Computed values

We ran BEEF-vdW on rev-vdW-DF2 geometries on an ordered monolayer of the thiol C6H5F9S (R-SH → RS* + H*, R = 1H,1H,2H,2H-perfluorohexyl, H* on a surface anion) on adsorbate-free anatase TiO$_2$(101) (remark: this kind of calculation missed its lab check; at one density or more, protons moved, so the layer isn't quite the equation's product) and found that its grafting density σ with minimum energy per molecule (σ = 2.07, 2.58 or 3.45) is 2.58 molecules/nm². We ran HSE06 on an O vacancy with added N near the interface of amorphous SiO2 on amorphous InGaZnO4 (3.1 Å into the amorphous InGaZnO4 from interface 2) (remark: one site in one model) and found that its net spin magnetic moment in charge state +2 is 1 Bohr magnetons, its minimum bond length at the N atom (N–O bond), charge state +2 is 1.360 angstrom, its IAO-based partial atomic charge on N at total charge +2 is -0.46 e and its Hirshfeld spin population of the most spin-polarized atom, N, charge state +2 is 0.57 Bohr magnetons. When interstitial H near the interface of SiO2 on Si0.5Ge0.5(001) strained to Si (4.0 Å into the Si0.5Ge0.5 from interface 2, bonded to 2 Si at charge +1, bonded to 1 Si at charge -1) is calculated with HSE06 (remark: one site in one model; its depth differs with its charge; this method missed its lab check; includes rebonding), the mass-weighted displacement ΔQ between charge states +1 and -1 is 5.9 amu^½ Å. When an O atom (bonded to 1 In, 1 Ga and 1 Zn; 2.62 Å from the defect) at an O vacancy (charge +2; the missing O was bonded to 1 In, 1 Ga and 2 Zn; nearest metals Ga at 1.9 Å, Zn at 2.3 Å, Zn at 2.3 Å, In at 2.8 Å and Zn at 3.4 Å) in a-InGaZnO (In:Ga:Zn = 1:3:2) is calculated with HSE06 on r2SCAN geometries (remark: such values missed their lab check; a learned potential made the glass), the ¹⁷O NMR quadrupolar coupling parameter C_Q is 5.41 MHz. When Ge cluster model Ge(GeH$_3$)(OH)F-GeH$_3$ undergoing Ge-Ge oxidation by peroxyacetic acid in water (3 additional explicit water molecules, 1 M etchant, stepwise oxidation) is calculated with ωB97M-V/SMD//B3LYP-D4 (remark: this method missed its lab check; probably too high, as this functional overestimates saddles with a long O-O bond), the electronic energy of the second transition state relative to the separated reactants, Ge-O forms, Ge-Ge breaks, O-O breaks and H transfer is 47.3 kJ/mol. We ran rev-vdW-DF2 on an otherwise bare IrO$_2$(110) slab with adsorbed ClSiMe3 (associative (non-dissociative) adsorption at 0.83 nm⁻²) (remark: the same calculation in r2SCAN+rVV10 missed its lab check; the thin slab distorts; at best metastable, as a reacted form is lower in r2SCAN+rVV10) and found that its electronic adsorption energy ΔE$_{ads}$, exothermic negative is -1.85 eV. When the etch step *Hf + *OH + HF(g) + NH3(g) → *Hf-F + H2O(g) + NH3(g) (HF turning OH into H2O, with NH3 as the proton's relay) on hydroxylated monoclinic HfO$_2$(001), with 7.6 bridging OH per nm² (in-plane supercell area: 1.06 nm2) is calculated with r2SCAN+rVV10, the bond length of the newly formed Hf–F bond in the product state is 1.95 angstrom. We ran LDA on Hf$_{0.5}$Zr$_{0.5}$O$_2$ (Pca2₁) (epitaxial constraint: polar phase (011), biaxial strain +1%, orientation of lowest energy for this phase, 1 SQS, Hf$_{16}$Zr$_{16}$O$_{64}$) (remark: not checked against measurements) and found that its relative energy with respect to the ferroelectric Pca2_1 film is 0.0 meV per formula unit. We ran r2SCAN molecular dynamics on the recoil ejection of TiCl from the surface of clean TiN(100) after replacing N with 3 Cl at 1.4 nm⁻² (single trajectory, E$_{recoil}$ = 9.946 eV, TiCl with its bridging ligands kicked collectively along the outward normal, 4 Ti–N + 3 Cl–Ti bonds to the surface, Ti depth 2.53 Å below the top atom, cell area 0.71 nm², 0 K, leaving fragment = kicked atoms + ligands still attached − any lost) and found that its perpendicular kinetic energy of the ejecting fragment, t = 100.04 fs is 3.28 eV, its perpendicular kinetic energy of the ejecting fragment, t = 118.9 fs is 3.44 eV, its perpendicular kinetic energy of the ejecting fragment, t = 135.15 fs is 3.34 eV, its perpendicular kinetic energy of the ejecting fragment, t = 154.79 fs is 2.37 eV and its perpendicular kinetic energy of the ejecting fragment, t = 180.05 fs is 1.03 eV. We ran RPBE//rev-vdW-DF2 on the dissociation step *HfH(NH$_2$)F → *HfHF + *NH$_2$ on the (100) facet of HfN terminated by both Hf and N (remark: this method puts whole depositions too far uphill) and found that its surface reaction energy ΔE, each adsorbate in its own cell is 0.78 eV. When MoF$_6$ adsorbed on OH/H$_2$O-terminated GaN(0001), 3 OH and 1 H$_2$O per 4 top Ga atoms (coverage 0.95 per nm², reacted: MoOF6 (with O from the surface, on Ga)) is calculated with HSE06-D3//r2SCAN+rVV10 (remark: not checked against measurements; the slab has an unscreened polarization field; the surface is metastable, as it has a lower form; other products may be lower), the reactive adsorption energy from the gas (negative if exothermic) is -2.15 eV. We ran G0W0@ωB97X-D3(BJ)//ωB97X-D3(BJ) on gaseous CoBr(CO)2 (name: bromodicarbonylcobalt) (remark: not checked against measurements) and found that its ionization energy of occupied level 1, counted from the highest, degenerate levels grouped is 9.0 eV, its ionization energy of occupied level 2, counted from the highest, degenerate levels grouped is 9.0 eV, its ionization energy of occupied level 3, counted from the highest, degenerate levels grouped is 9.4 eV, its ionization energy of occupied level 4, counted from the highest, degenerate levels grouped is 9.5 eV, its ionization energy of occupied level 5, counted from the highest, degenerate levels grouped is 9.8 eV and its ionization energy of occupied level 6, counted from the highest, degenerate levels grouped is 9.9 eV. When the F–N complex ($\mathrm{F_{O}}$–$\mathrm{N_{O}}$) in rutile germanium(IV) oxide (P4$_2$/mnm, no. 136) (charge +1, spin 1/2, about C2v symmetry, nucleus: O with 3 Ge at 1.81 to 1.91 Å, 2.94 Å from the atom with the most spin, mean of 2 alike) is calculated with HSE06, the principal component of A(¹⁷O) with the smallest absolute value is 1.25 MHz, the oxygen-17 hyperfine interaction tensor eigenvalue with the middle absolute value is 1.66 MHz, the oxygen-17 hyperfine interaction tensor eigenvalue farthest from zero is 1.94 MHz and the core correction A$_{1c}$ to the ¹⁷O Fermi-contact hyperfine coupling is -0.37 MHz. We ran LAK with a full core hole on r2SCAN geometries on an O atom (neighbours Zn at 1.88 Å (which has 3 O), In at 2.18 Å (5 O), In at 2.29 Å (6 O), In at 2.36 Å (6 O); 2.85 Å from the defect) at an O vacancy (charge +2; the missing O was bonded to 2 In and 1 Zn; nearest metals In at 2.4 Å, Zn at 2.5 Å, In at 2.6 Å, In at 3.3 Å and In at 3.6 Å) in a-InGaZnO (In:Ga:Zn = 10:1:1) (remark: such values missed their lab check; a learned potential made the glass; the structure isn't a minimum in HSE06; includes a lasting rearrangement of the glass) and found that its O K-edge absorption onset shift relative to the same atom without the defect is -0.80 eV and its change in oxygen K-edge X-ray absorption centroid energy from that of the same atom without the defect is -0.16 eV. When a Mo substitutional on Al ($\mathrm{Mo_{Al}}$) in luzonite-type Ga$_3$AlAs$_4$ (ordered phase of the alloy) is calculated with HSE06, the E$_{ZPL}$ (hole capture, initial charge 0) is 0.89 eV, the relaxation energy E$_{rel}$ (hole capture, initial charge 0) is 0.09 eV, the free-to-bound emission peak (radiative hole capture, initial q = 0) is 0.80 eV and the 300 K emission peak width (FWHM) for capture of a VBM hole by the 0 charge state is 0.16 eV. When an O atom (bonded to 2 In, 1 Ga and 1 Zn; 2.99 Å from the defect) at an O vacancy (charge +2; the missing O was bonded to 2 In and 1 Ga; nearest metals In at 2.0 Å, Ga at 2.1 Å, Ga at 2.5 Å, In at 2.7 Å and Ga at 3.3 Å) in a-InGaZnO$_4$ (cooling rate 3 K/ps) is calculated with r2SCAN (remark: not checked against measurements; a learned potential made the glass; without the cell's charged background, about 0.2 eV higher per unit of positive charge; with the core hole its sign may differ), the O 1s binding energy shift without final-state effects, relative to the O average in the defect-free film is 0.14 eV and the initial-state ΔBE(O 1s) vs. the same atom without the defect is -0.01 eV. When the S–Sb complex ($\mathrm{S_{Ge}}$–$\mathrm{Sb_{Ge}}$) in diamond-cubic germanium (at the measured lattice, charge +1, atom: Sb with 3 Ge at 2.61 to 2.62 Å and 1 S at 3.31 Å, part of the defect) is calculated with r2SCAN ΔSCF (remark: such values missed their lab check, which had only other elements; one k-point can split like atoms by about 0.3 eV), the Sb 3d core-level binding energy shift relative to substitutional Sb on the Ge site in charge state +1 is -0.81 eV, the Sb 3d initial-state CLS vs. Sb_Ge (q = +1) is -0.86 eV and the core-hole screening contribution to the Sb 3d binding-energy shift with respect to substitutional Sb_Ge with charge +1 is 0.05 eV. When a single S atom inserted into amorphous Ru$_{50}$Ta$_{50}$ (averaged over cells, excluding ZPE) is calculated with r2SCAN (remark: not checked against measurements; a learned potential made the glass), the solution energy E$_{sol}$ at the lowest-energy site (per atom, referenced to triplet S$_2$ gas) is -1.92 eV. When a F substitutional on O ($\mathrm{F_{O}}$) in cubic yttrium sesquioxide (Ia-3, no. 206) (M$_{tot}$ = 1 μ_B at q = 0, M$_{tot}$ = 0 μ_B at q = -1, metastable state at q = 0) is calculated with HSE06 (remark: it has rearranged away from the named sites; such barriers missed their lab check, and real ones can be far lower), the E$_b$,n (classical, CC diagram, q = 0 before capture) is 0.01 eV and the Marcus barrier height for electron trapping at the defect with charge 0 is 0.01 eV. We ran PBE0-D3(BJ)//ωB97X-D3(BJ) on gaseous Ni(CO)3(CNMe) (name: tricarbonyl(methyl isocyanide)nickel) (remark: not checked against measurements; the double hybrid and the other functionals disagree) and found that its adiabatic EA (anion relaxes to weakly associated fragments) is 0.37 eV. When an ordered alloy with Hf on 1 of 16 Mo sites in Mo (Im-3m) (neutral Mo15Hf cell of symmetry Pm-3m, in tension along [100], other stresses relaxed) is calculated with r2SCAN, the dilatation at 13.4% applied strain in tension is 5.5 %, the dilatation at 15% applied strain in tension is 5.7 % and the dilatation at 17.5% applied strain in tension is 6.2 %. When a Ga atom (with a share of the trapped electrons; neighbours O at 1.83, 1.90 and 1.91 Å; nearest metal Ga at 2.48 Å; 1.43 Å from the defect) at an O vacancy (charge 0; the missing O was bonded to 3 Ga; nearest metals Ga at 1.4 Å, Ga at 1.7 Å, Ga at 2.4 Å, Zn at 3.4 Å and Zn at 3.7 Å) in amorphous gallium zinc oxide with an atomic Ga:Zn ratio of 1:2 is calculated with LAK on r2SCAN geometries (remark: such values missed their lab check; a learned potential made the glass; includes a lasting rearrangement of the glass), the gallium-71 quadrupolar coupling C_Q is -26.1 MHz and the quadrupole asymmetry parameter η is 0.54. We ran r2SCAN on an O atom (bonded to 2 In and 2 Zn; 3.26 Å from the defect) at an O vacancy (charge 0; the missing O was bonded to 2 In and 2 Zn; nearest metals In at 1.5 Å, In at 2.0 Å, Zn at 2.5 Å, Zn at 2.9 Å and Zn at 3.0 Å) in amorphous indium zinc oxide with an atomic In:Zn ratio of 1:3 (remark: not checked against measurements; a learned potential made the glass; includes a lasting rearrangement of the glass; with the core hole its sign may differ) and found that its O 1s binding energy shift without final-state effects, relative to the O average in the defect-free film is 0.54 eV and its initial-state ΔBE(O 1s) vs. the same atom without the defect is -0.06 eV. We ran harmonic transition-state theory on rev-vdW-DF2 on the reaction AlCl3F* → AlCl3* + F* on Al-terminated D023-ZrAl3(110) (remark: this method missed its lab check on barriers) and found that its log10 k$_f$(200 °C) in s⁻¹ is 11.3, its log10 k$_f$(300 °C) in s⁻¹ is 11.6, its log10 k$_f$(400 °C) in s⁻¹ is 11.8 and its log₁₀(k_−1/s⁻¹), reverse step, per site with θ = 1 for each reacting adsorbate, T = 300 °C is 9.3. We ran r2SCAN+rVV10 on a free-standing (011) film of 8 cation layers cut from polar orthorhombic (Pca21) Hf0.5Zr0.5O2 (polar axis c, Hf and Zr in alternate planes, at -3% biaxial strain, with 1 × (OH⁻ added on the positive face and H⁺ added on the negative face) per 35 Å² cell) (remark: not checked against measurements; it may have no barrier to the lower form; sensitive to the arrangement of H; only metastable) and found that its vacuum level difference between the polar faces (positive minus negative) is 1.08 eV. We ran PBEsol on a 4-atom Ru cluster on α-cristobalite SiO2(101) with 2.4 OSiMe3 and 2.4 OH per nm² (lowest form found, unreacted with the surface) (remark: the same calculation in r2SCAN+rVV10 missed its lab check; may include a change of the surface itself; an atom lies within the surface; the flat form isn't level) and found that its ΔE per atom relative to bulk metal is 3.71 eV and its E$_{bind}$ per atom, free-atom reference (positive = stable) is 4.05 eV. We ran PBEsol on diffusion of the pair of substitutional Si and a vacancy on Al sites along the Σ3 (112)[1-10] symmetric tilt grain boundary in CsCl-type RhAl (remark: not checked against measurements) and found that its E$_m$ along [1-10] is 1.86 eV, its E$_m$ along [11-1] is 2.42 eV, its minimum migration barrier over directions, relative to the bulk value is -0.41 eV and its migration barrier in the easiest direction minus the bulk's, plus the segregation energy is -0.42 eV. We ran RPBE//r2SCAN+rVV10 on the ligand transfer F* + HCOOH → HCOO* + HF, which hands HCOO to a top In atom (originally bonded to 6 F) on InF$_3$(01-12) slab (in-plane supercell area: 1.17 nm2) (remark: not checked against measurements) and found that its adsorption energy E$_{ads}$ prior to reaction, with negative values for exothermic adsorption is -0.58 eV, its reaction energy from the separated reactants to the adsorbed products, before desorption is 0.38 eV and its net reaction energy including product desorption, relative to the separated reactants, for the lowest-energy surface form found is -0.30 eV. We ran HSE06 on a Cd substitutional on Pb ($\mathrm{Cd_{Pb}}$) in tetragonal lead(II) titanate and found that its r$_{min}$(Cd–O), charge state q = 0 is 2.37 angstrom and its cadmium displacement from the lattice site in the 0 charge state is 0.18 angstrom. When a Zn atom (bonded to 4 O; 3.94 Å from the defect) at interstitial H (charge -1; as a hydroxyl; nearest metals Ga at 2.4 Å, Ga at 2.5 Å, Ga at 2.9 Å, Ga at 3.0 Å and Ga at 3.2 Å) in amorphous gallium zinc oxide with an atomic Ga:Zn ratio of 5:1 is calculated with HSE06 on r2SCAN geometries (remark: such values missed their lab check; a learned potential made the glass; metals trap two of the electrons; includes a lasting rearrangement of the glass), the zinc-67 quadrupolar coupling C_Q is -27.7 MHz. When a F substitutional on P ($\mathrm{F_{P}}$) in InAl$_3$P$_4$ (P-43m, no. 215) (ordered phase of the alloy) is calculated with G₀W₀@r2SCAN + r2SCAN relaxation energies (remark: the host's gap may be too narrow; not converged with the cell's size; not checked against measurements), the (2+/0) charge transition level above the VBM is 0.99 eV. We ran ωB97M-V/SMD//B3LYP-D4 on the H$_3$PO$_4$-assisted hydrolysis of the Si–N bond of Si(NH$_2$)$_2$-NH in the Si(NH$_2$)$_2$NH(SiH$_2$NH) ring (a silicon nitride cluster model) in aqueous solution (associative pathway, 3 additional explicit waters, etchant concentration 1 mol/L) (remark: this method missed its lab check; ωB97M-V's Si-N barriers are far below those from measured etch rates) and found that its activation free energy at 25 °C (largest rise from the reactants or any earlier minimum) is 9.2 kJ/mol and its log10(k$_{Eyring}$/s⁻¹) per bond at 25 °C with 1 mol/L etchant is 11.2.